[rev-vdW-DF2] H₂O* on dmpd-precovered Ru(101̄5) (1.2 dmpd/nm²), 1.69 nm² cell, dmpd: 2,4-dimethylpentadienyl: closest O(ads)–Ru(surf) contact = 2.27 angstrom, r(O–H) within the adsorbate = 0.99 angstrom